Q: What does HSE06+D3 give for copper diphosphide (P2$_1$/c)?
A: The calculated least direct gap is 1.57 eV.